Simulation summary

## YScAu$_{2}$Ge$_{2}$ (No. 156), (0001) biaxial strain, ε = -0.8%
DFT-r2SCAN results
strain perpendicular to the (0001) plane: 0.725 %

## SiGe (No. 187), (0001) biaxial strain, ε = +0.5%
DFT-r2SCAN results
strain perpendicular to the (0001) plane: -0.127 %